{"compound": "Cr1 Hf1 Li1 Se4", "space_group": "P2/m", "method": "r²SCAN", "magnitude of the Cr quadrupole coupling constant [MHz]": 4.18, "highest-frequency Cr NQR line [MHz]": 2.29, "principal EFG component Vzz at the Hf site [×10²¹ V/m²]": -4.83, "(Vxx − Vyy)/Vzz at the Hf site": 0.59, "magnitude of the Hf quadrupole coupling constant [MHz]": 394, "highest-frequency Hf NQR line [MHz]": 81.3}
{"compound": "Cr5 W1", "space_group": "Cmmm", "method": "r²SCAN", "plasma frequency ωp [eV]": 3.20, "rms electron group velocity at EF [×10⁵ m/s]": 5.42, "λ × ρ0 [×10⁻¹⁶ Ω m²]": 27.4, "lowest plasma frequency ωp [eV]": 2.79, "Drude plasma energy (maximum over directions) [eV]": 3.45, "product of bulk resistivity and mean free path (ρ0λ) along the optimal axis [×10⁻¹⁶ Ω m²]": 23.4}
{"compound": "Al2 Co1 Ni1", "space_group": "P4/mmm", "method": "r²SCAN", "N(EF) [per eV per atom]": 0.33}
{"compound": "Cu4 Fe1 Ge2 S7", "space_group": "C2", "method": "r²SCAN", "density of states effective mass for electrons [m_0]": 7.0, "conduction band effective density of states Nc at 300 K [cm⁻³]": 4.6e+20, "gap to the next-higher conduction band in the same spin channel [eV]": 0.01, "hole effective mass mp* [m_0]": 1.5, "mdh* [m_0]": 2.6, "effective density of states in the valence band at 300 K [cm⁻³]": 1.1e+20}